At the r2SCAN+rVV10 level, a MoS2(0001) (P63/mmc)/AgAlTe2(103) (I-42d) junction shows a W_sep of 0.231 J/m², a shortest nearest-neighbor distance across the interface of 2.66 Å and an interface dipole Δ of -0.208 eV.